Computed values

formula; symmetry; system; theory; remark; result
HfO2:Y,W (12.5 and 6.25 cat%, respectively) in the monoclinic P21/c phase; -; no applied stress, one SQS realization with cell contents Hf26Y4W2O64; HSE; -; "mean static permittivity (at fixed strain) 18.5; lowest principal static permittivity (at fixed strain) 14.9; middle principal static permittivity (at fixed strain) 19.3; highest principal static permittivity (at fixed strain) 21.3"
near-interface Si dangling bond with one Si–Si and two Si–O back bonds in a stack of SiO2 on Si0.75Ge0.25(110) coherently strained to Si; -; 1.4 Å into the amorphous SiO2 from interface 1, total charge 0, reaction: Si-F + H2O → Si-OH + HF; HISS; "one path at one site in one model; an end point may not be fully relaxed; the path dips below its start; the reactants have a lower arrangement; not checked against measurements"; energy of the initial state relative to the neutral passivated site alone and H2O in the gas 0.77 eV
ordered Hf0.5Zr0.5O2; Pc, no. 7; complex formed by Sc on the Hf site and Sr on the Hf site (Sc_Hf–Sr_Hf), polar orthorhombic phase, Hf and Zr in alternate (001) planes, charge 0, spin 1/2, about C1 symmetry, nucleus: O with 1 O at 2.08 Å, 1 Hf at 2.10 Å, 1 Zr at 2.12 Å and 1 Sr at 2.32 Å, with the most spin; HSE; a lower, rearranged state exists; net p spin on the atom (in its PAW sphere) 0.521 electrons
(101) surface of α-cristobalite SiO2 with 4.9 Q³ silanols/nm²; -; "band of the bend of OH bonded to Si (mixed with the Si-O stretch of OH bonded to Si; motion of the slab's own bonds; 4 modes per cell) at the reacting site after the step O-SiMe3* + SiCl4 → O-SiCl3* + SiMe3Cl (earlier: SiMe3(NMe2) binds at O-H and loses NMe2 as HNMe2), A_cell = 1.6 nm²"; GGA-PBEsol; "not checked against measurements; the product may have lower forms"; infrared intensity (per cell, field normal to the surface) 240 km/mol